According to r2SCAN+rVV10 with HSE06 band edges, Fm-3m Na2O(110) on Fm-3m RbH(100) has a valence offset (film less substrate) of 0.317 eV and a conduction offset (film less substrate) of 0.00732 eV.
According to r2SCAN+rVV10 with HSE06 band edges, P42/mnm TiO2(110) on P63/mmc GaS(0001), fit 2 has a valence offset (film less substrate) of -2.12 eV and a conduction offset (film less substrate) of -1.02 eV.
At the r2SCAN+rVV10 with HSE06 band edges level, the hexagonal MoS2(0001)/BeO(0001)A heterojunction shows a valence offset (film less substrate) of 1.75 eV and a conduction offset (film less substrate) of -6.40 eV.
According to r2SCAN+rVV10 with HSE06 band edges, P42/mnm MgF2(100) on Ia-3 Gd2O3(110) (remark: 4f levels left out) has a valence offset (film less substrate) of -3.67 eV and a conduction offset (film less substrate) of 0.571 eV.
According to r2SCAN+rVV10 with HSE06 band edges, Fm-3m BaTe(100) on I-42m Zr3GeO8(001) has a valence offset (film less substrate) of 3.26 eV and a conduction offset (film less substrate) of -0.413 eV.
According to r2SCAN+rVV10 with HSE06 band edges, the AgBr(110)/BaZnF4(010) heterojunction has a valence offset (film less substrate) of 3.54 eV and a conduction offset (film less substrate) of -1.68 eV.
According to r2SCAN+rVV10 with HSE06 band edges, the MgF2(100)/CeO2(110) heterojunction has a valence offset (film less substrate) of -3.65 eV and a conduction offset (film less substrate) of 2.50 eV.
According to r2SCAN+rVV10 with HSE06 band edges, Fm-3m ScN(100) on P21/c La2SiO5(010) has a valence offset (film less substrate) of 2.90 eV and a conduction offset (film less substrate) of -2.42 eV.
At the r2SCAN+rVV10 with HSE06 band edges level, P-31m BaSb2O6(10-11) on F-43m CdTe(110) shows a valence offset (film less substrate) of -2.96 eV and a conduction offset (film less substrate) of 0.611 eV.
At the r2SCAN+rVV10 with HSE06 band edges level, the RbCl(100)/BaNiO3(11-20) heterojunction shows a valence offset (film less substrate) of -0.573 eV and a conduction offset (film less substrate) of 2.52 eV.
At the r2SCAN+rVV10 with HSE06 band edges level, the CaTiO3(100)/La2Zr2O7(110) heterojunction shows a valence offset (film less substrate) of -0.423 eV and a conduction offset (film less substrate) of -2.04 eV.
At the r2SCAN+rVV10 with HSE06 band edges level, the Cu3NbSe4(110)/CuBSe2(101) heterojunction shows a valence offset (film less substrate) of -0.460 eV and a conduction offset (film less substrate) of -0.657 eV.